DFT results

crystal & space group & case & theory & formation energy [eV] \\
\hline
potassium hexafluoropalladate(IV) (K2PdF6) & P-3m1, trigonal & neutral potassium vacancy, relative to the pure elements, supercell of 27 atoms & r2SCAN+rVV10 & 7.07 \\